polar orthorhombic HfO2 (space group 29) with cation-site Mg at 6.25% and compensating O vacancies on 3.12% of the O sublattice, (001) film at +2% biaxial strain, one quasi-random Hf30Mg2O62 cell / GGA-PBEsol (remark: not checked against measurements) / unit-cell edge length a 5.307 Å / unit-cell dimension along the b axis 5.123 Å / unit-cell dimension along the c axis 5.000 Å
second transition state of F⁻ attack on the GeO2 model cluster Ge(OH)2F-OGe(OH)3 in aqueous solution (Ge–O cleavage pathway), 3 further explicit waters, etchant at 1 mol/L, associative path; at this point: Ge-O forms / ωB97M-V/SMD//B3LYP-D4 / Ge–O(leaving group) Wiberg bond index 0.63 / partial charge on the central Ge from IAO population analysis 1.79 e / partial charge on the leaving oxygen from intrinsic atomic orbital analysis -0.96 e / bond order (Wiberg) of the nascent Ge–O bond 0.06
wurtzite AlN with Ca on 8.33% of the cation sites and Hf on 8.33% of the cation sites, (0001) film at +3% biaxial strain, one quasi-random Al40Ca4Hf4N48 cell / r²SCAN+rVV10 / effective coordination number of nitrogen 3.7 / average length of bonds to N 1.943 Å
SiF4 on the bare p(2×2)-reconstructed Ge(100) surface with buckled dimers, coverage 0.78 per nm², intact / RPBE-D3//r²SCAN+rVV10 (remark: the same calculation in r2SCAN+rVV10 missed its lab check) / ΔE_ads (negative means binding) -0.25 eV
ZrO2 with the monoclinic P21/c structure, La acceptors on 6.25% of the cation sublattice, O-site vacancies (1.56%) providing charge compensation, stress-free, one quasi-random Zr30La2O63 cell / DFT-LDA (remark: not checked against measurements) / E − E_Pca2_1 -13.7 meV per formula unit
bare Cu(111), reaction HfCp(NMe2)3 → C11H22HfN3* + H* (by C-H scission; HfCp(NMe2)3 = (cyclopentadienyl)tris(dimethylamido)hafnium) at a full inhibitor layer of hexafluoroacetylacetone (enol) (bound by Hhfac → C5HO2F6* + ½ H2; 2.7 per nm²), less one molecule per cell,, 1.48 nm² cell / optB88-vdW//r²SCAN+rVV10 (remark: not checked against measurements; an unconfirmed saddle; the inhibitors move aside, over an unknown barrier) / transition-state energy relative to the separated reactants -0.78 eV / activation barrier relative to the adsorbed state 0.64 eV / ΔETS = ETS(with inhibitor) − ETS(without inhibitor), best site on each surface -0.25 eV
Cl substituting for Si at the coincidence interface of tetragonal MoSi2(110) with Si-terminated 3C-SiC(111), one solute atom per 0.71 nm², matched at 4:9 surface cells, rotated by 0.1°, SiC strained by -2% and -2.3% / GGA-PBEsol (remark: the same calculation in r2SCAN missed its lab check; an idealized interface, with no sites tried inside the SiC; includes a transfer of charge that parted faces wouldn't have) / change in ideal work of separation per segregant atom, Rice-Wang thermodynamic model, segregant on the SiC fracture surface (negative if embrittling) -2.32 eV
amorphous In-Zn-O with In:Zn = 1:1, O atom (neighbours Zn at 2.03 Å (which has 4 O), Zn at 2.07 Å (4 O), In at 2.10 Å (5 O), In at 2.18 Å (6 O); 2.52 Å from the defect) at an O vacancy holding one H (charge -1; as H on metal; the missing O was bonded to 2 In and 1 Zn; nearest metals In at 1.9 Å, Zn at 2.1 Å, In at 2.2 Å, In at 3.2 Å and Zn at 3.6 Å) / LAK on r²SCAN geometries (remark: such values missed their lab check; a learned potential made the glass; the structure isn't a minimum in HSE06; it may ionize in a larger cell; metals trap two of the electrons, and in HSE06 such forms are almost never as stable as charge +1) / ¹⁷O quadrupolar coupling constant C_Q 3.16 MHz / ηQ 0.06
substrate-free ZrO2 film 3 cation layers thick, cut parallel to the (101) plane of the tetragonal P42/nmc crystal, indexed on a 3.6 × 3.6 × 5.2 Å cell, with 4 H2O taken up on each face per 45 Å² cell / r²SCAN+rVV10 (remark: not checked against measurements) / surface relaxation of the metal-layer spacing d_1,2 compared with the bulk crystal (first layer outermost, mean of both surfaces) 1.5 %
dissociation of adsorbed BHOC(CH3)(CHC(CH3)(O)) into adsorbed BOC(CH3)(CHC(CH3)(O)) and an adsorbed H atom on the (321) surface of Mo / harmonic transition-state theory on rev-vdW-DF2 (remark: this method missed its lab check on barriers) / base-10 logarithm of the forward reaction rate constant in s⁻¹ at 200 °C 11.8 / base-10 logarithm of the forward reaction rate constant in s⁻¹ at 300 °C 12.1 / base-10 logarithm of the forward reaction rate constant in s⁻¹ at 400 °C 12.3 / log10 of the reverse rate constant in s⁻¹ at 300 °C, per site at unit coverages 9.9
gas-phase reaction HfEt(NMe2)3 → HfH(NMe2)3 + C2H4 / transition-state theory on ωB97M(2)//PBE0-D3(BJ) (remark: not checked against measurements) / log10 of the high-pressure-limit unimolecular rate constant k∞ in s⁻¹ at 200 °C -4.0 / log10 of the high-pressure-limit unimolecular rate constant k∞ in s⁻¹ at 300 °C -1.0 / log10 of the high-pressure-limit unimolecular rate constant k∞ in s⁻¹ at 400 °C 1.0
acetylacetone (enol) adsorbed on bare θ-TaN(0001), ending in Ta, coverage 1.12 per nm², intact / vdW-DF2 (remark: the surface is metastable, as it has a lower form) / shortest O(adsorbate)-Ta(surface) bond length 2.14 Å
amorphous In-Ga-Zn-O (In:Ga:Zn = 1:2:1), O atom (neighbours Ga at 1.85 Å (which has 5 O), Zn at 1.91 Å (4 O), In at 2.13 Å (7 O)), defect-free, quenched sample 2 / HSE06 ΔSCF on r²SCAN geometries (remark: not checked against measurements; a learned potential made the glass) / O 1s chemical shift in binding energy, referenced to the average of all O sites in the defect-free film -0.71 eV
Ga2O3 [C2/m], β-gallia-type structure, axes b < c < a, β = 104°, in biaxial tension in (001), equal strains in the plane, free along its normal / r2SCAN meta-GGA / perpendicular strain ε⊥ at an in-plane biaxial strain of 0.8% -0.5 % / perpendicular strain ε⊥ at an in-plane biaxial strain of 2% -1.1 % / perpendicular strain ε⊥ at an in-plane biaxial strain of 4% -2.1 %
gas-phase Fe(CO)3(NH3) fragmentation yielding Fe(CO)2(NH3) and CO / PBE0-D3(BJ)//ωB97X-D3(BJ) (remark: not checked against measurements) / bond dissociation energy (BDE) at 0 K 1.57 eV
SnH2⁻ formation by electron attachment to gas-phase SnH2F with loss of a neutral fluorine atom / CCSD(T)//ωB97X-D3(BJ) (remark: not checked against measurements) / thermochemical reaction threshold ΔE(0 K) 2.68 eV
amorphous SiO2 with 4.1 OH per nm², tris(cyclopentadienyl)lanthanum adsorbed, 1.45 nm² cell, gas at 10 Pa / transition-state theory on ωB97M-V//r²SCAN+rVV10 (remark: not checked against measurements; one patch of a glass that a learned potential made; the slab has a lower form) / log10 of the equilibrium fractional coverage by the intact molecule at 250 °C, ignoring reactions -0.2
pristine CoSi2(111) terminated by a complete Si–Co–Si triple layer, N atom (bonded to N, and to Si and Co of the surface) of intact adsorbed N2O, coverage 0.91 per nm² / RPBE ΔSCF on r²SCAN+rVV10 geometries (remark: its lab check passed, but had no case like this; at best metastable, as a reacted form is lower) / N 1s binding energy (referenced to the Fermi level, calibrated to one measured line) 398.51 eV
the reaction NiCl* → Ni* + Cl* on Al/Ni-terminated NiAl(110) precovered with 7.5 AlCl per nm², 0.94 nm² cell / rev-vdW-DF2 (remark: this method puts whole depositions too far uphill; the layer rearranges into a higher form than its reference, and a lower one may exist; an adsorbed state may be short-lived) / ΔrE for separately adsorbed species -0.56 eV
polar Pca2₁ ZrO2 with cation-site fractions of 3.12% Y and 3.12% V, stress-free, one quasi-random Zr30YVO64 cell / r²SCAN+rVV10 (remark: not checked against measurements) / unit-cell edge length a 5.293 Å / unit-cell dimension along the b axis 5.062 Å / unit-cell dimension along the c axis 5.088 Å
a-InGaZnO4 obtained at a quenching rate of 270 K ps⁻¹, O atom (bonded to 1 In and 2 Ga; 3.28 Å from the defect) at interstitial H (charge +1; as a hydroxyl; nearest metals Ga at 2.3 Å, Zn at 2.5 Å, Zn at 2.7 Å, In at 2.8 Å and In at 3.5 Å) / LAK on r²SCAN geometries (remark: such values missed their lab check; a learned potential made the glass; includes a lasting rearrangement of the glass) / ¹⁷O quadrupolar coupling constant C_Q 4.12 MHz
an O vacancy with added H near the interface of amorphous SiO2 on amorphous InGaZnO4 (model 2), 5.7 Å into the amorphous SiO2 from interface 1 / HSE06 hybrid DFT (remark: one site in one model; one charge is only metastable; this method missed its lab check) / (+1/0) charge transition level above the VBM of amorphous InGaZnO4 3.21 eV
H-terminated Si(110) (except at the reaction site), reaction AsH2* + H* → AsH* + H2(g) (elimination from an adsorbed fragment; the group's H leaves with the other site's H) at two bonded surface atoms (Si-AsH2 and Si-H), 1.25 nm² cell / r²SCAN+rVV10 / surface-normal dipole of the simulation cell at the TS minus that of the surface before reaction (positive outwards) -0.07 e Å / net Hirshfeld charge on the reacting Si centre at the saddle point 0.05 e / net Hirshfeld charge on the reacting As centre at the saddle point 0.06 e
perovskite-phase SrZrO3 with Ba occupying 4 of the Sr sites in 8 formula units, one quasi-random cell, stress-free / DFT-LDA (remark: not checked against measurements) / excess energy over a mechanical mixture of 0.5 perovskite SrZrO3 and 0.5 perovskite BaZrO3 57.5 meV per formula unit
Nb–Cd pair (neutral atoms, isolated), lowest electronic state found, the interaction energy over the bare nuclei's repulsion / scalar-relativistic r²SCAN (remark: not checked against measurements) / screening function at an interatomic distance of 1.3 Å 0.00286 / screening function at an interatomic distance of 1.4 Å 0.00208 / screening function at an interatomic distance of 1.5 Å 0.00151 / screening function at an interatomic distance of 1.6 Å 0.00109 / screening function at an interatomic distance of 1.8 Å 0.000559 / screening function at an interatomic distance of 2 Å 0.000265
the gas-phase reaction NH2Br → NH2 + Br / PBE0-D3(BJ) (remark: not checked against measurements) / bond dissociation energy at 298 K (as an enthalpy) 211.2 kJ/mol / reaction entropy at 298 K and 1 bar 118 J/(mol K)
gas-phase ligand-exchange reaction SnCl2 + BH3 → SnHCl + BH2Cl / collision-limit rate theory on ωB97M-V//ωB97X-D3(BJ) (remark: not checked against measurements; no saddle was found, and the real rate may be far lower) / common logarithm of an upper bound on the high-pressure-limit reaction probability per collision at 100 °C -6.1 / common logarithm of an upper bound on the high-pressure-limit reaction probability per collision at 200 °C -4.7 / common logarithm of an upper bound on the high-pressure-limit reaction probability per collision at 300 °C -3.8 / common logarithm of an upper bound on the high-pressure-limit reaction probability per collision at 400 °C -3.1
He–Ba pair (neutral atoms, isolated), lowest electronic state found, relative to the separate atoms / scalar-relativistic r²SCAN (remark: not checked against measurements) / V(r = 1.4 Å) 8.682 eV / V(r = 1.5 Å) 6.254 eV / V(r = 1.6 Å) 4.488 eV / V(r = 1.8 Å) 2.306 eV / V(r = 2 Å) 1.220 eV / V(r = 2.2 Å) 0.700 eV
O interstitial in amorphous In-Ga-Zn-O (In:Ga:Zn = 3:2:1), at a site where it rests at charge 0 as a peroxide ion, with O bonded to Zn at 2.10 Å, In at 2.13 Å, In at 2.37 Å, and O bonded to Ga at 2.08 Å, In at 2.27 Å, In at 2.58 Å / HSE06 hybrid DFT (remark: a learned potential made the glass; not checked against measurements, and a related check on crystals missed; a single hole may be bound too weakly; one site in one model) / Ec − ε(0/-) 0.18 eV / Ec − ε(-/2-) 1.29 eV / acceptor ionization energy (0/-) 2.01 eV / ε(-/2-) − Ev 0.89 eV
clean β2(2×4)-reconstructed GaAs(001), reaction PH2C(CH3)3(g) → PHC(CH3)3* + H* (dissociative adsorption; PHC(CH3)3 goes to the Ga atom and H to the As atom) at a threefold atom at the trench's edge and the dimer atom that it bears (bare Ga and bare As), 2.55 nm² cell / transition-state theory on RPBE//r²SCAN+rVV10 (remark: r2SCAN+rVV10 missed its lab check on barriers) / log k (base 10, s⁻¹) referenced to the adsorbed state, T = 400 °C 4.8 / log k (base 10, s⁻¹) referenced to the adsorbed state, T = 550 °C 6.3 / log k (base 10, s⁻¹) referenced to the adsorbed state, T = 700 °C 7.3
gas-phase reaction RhCp(C2H4)2 → RhCp(C2H4) + C2H4 / ωB97M(2)//PBE0-D3(BJ) (remark: not checked against measurements) / bond dissociation energy at 298 K (as an enthalpy) 181.3 kJ/mol
WO3 [P21/c], As interstitial defect (As_i) / r²SCAN with HSE06 band edges + a hydrogenic model with r²SCAN's band mass (remark: a lower state may be missing; the host's gap is unsure) / ε(3+/2+) − Ev 3.00 eV / Ec − ε(3+/2+) 0.11 eV / ε(2+/+) − Ev 3.05 eV / Ec − ε(2+/+) 0.05 eV / ε(+/0) − Ev 3.09 eV / donor ionization energy (+/0) 0.01 eV